Computed values

## TS1 structure on the aqueous-phase pathway for Ga–O scission of Ga(OH)F(H2O)-OGa(OH)2(H2O) (a molecular model of Ga2O3) by the HF2⁻ anion, 3 further explicit waters, etchant at 1 mol/L, a path on which the metal first binds the new group; at this point: Ga-F forms
ωB97M-V/SMD//B3LYP-D4 results
Wiberg bond order of the Ga–F bond being formed: 0.09